orthorhombic Pb2ZrTiO6 (Pmm2, no. 25), started as Pm by PBEsol+U -> energy per atom referenced to the Pmm2 structure 0.00 meV/atom